{"compound": "O interstitial at the SiO2/Si0.5Ge0.5(001) interface (Si0.5Ge0.5 strained to Si)", "system": "3.7 Å past interface 2 into the amorphous SiO2, for q = 0 bound to 1 O + 1 Si, for q = -2 bound to 2 Si", "method": "TASK", "remark": "one site in one model; one charge is only metastable; not converged with the cell's size; its depth differs with its charge; the same calculation in HSE06 missed its lab check", "transition level above valence band of Si0.5Ge0.5 (0/-2) [eV]": -0.98, "transition level above valence band of Si0.5Ge0.5 (-1/-2) [eV]": -0.82}